DFT results

- Na2NiSe2 (space group Cmc21, No. 36): DFT-r2SCAN optical dielectric constant 7.22, frequency of the softest optical mode at the Brillouin-zone center 27 1/cm, max. Gamma-point phonon frequency (incl. LO/TO splitting) 292 1/cm
- TlInSiF6 (space group P3m1): DFT-HSE06 computed Eg (direct) 5.02 eV, computed energy gap including spin-orbit interaction 4.66 eV
- LiInTeI2 (space group Pmmn): r2SCAN+rVV10 mass density 5.14 g/cm^3, crystal binding energy relative to isolated atoms 2.72 eV per atom
- K2Na(SCN)3 (space group R3): DFT-HSE06 computed Eg (direct) 5.58 eV
- K2CuP (space group Cmcm), gap: own, wavelength: 589, thickness: 500: r2SCAN+rVV10 with independent particles and r2SCAN+rVV10's gap, at long wavelengths n(0) (IPA) 2.59, IPA birefringence Δn(0) in the static limit 0.496
- Hg8Sb3O4F15 (space group P-1, No. 2): r2SCAN with independent particles and HSE06's gap, at 589 nm birefringence Δn at 589 nm for a photon energy below the direct gap 0.233, real part of the refractive index at 589 nm (provided the direct gap exceeds the photon energy) 1.92
- Al2SeS4 (space group I4/m, No. 87): r2SCAN, of the electrons alone, at long wavelengths optical anisotropy Δn 0.657, refr. index 2.639
- Sn2SiSe4 (space group Pc, No. 7): r2SCANh average volume per atom 31.7 Å3/atom